DFT results

SnPtS₂SeTe [Pm] by PBE+D3(BJ) → calculated band gap 0.0 eV
Bi2O3 [P-421c], (001) surface, 11.1 Å film by DFT-PBEsol → calculated band gap 1.7 eV; vs measured: bulk Bi2O3 (β, tetragonal, P-421c): band gap = 2.58 eV
NbWTa2S6Se2 [Pm] by DFT-PBEsol → calculated band gap 0.0 eV
Ge₃C (112̄0) [P6₃mc], 9.1 Å film by DFT-PBE → calculated band gap 0.2 eV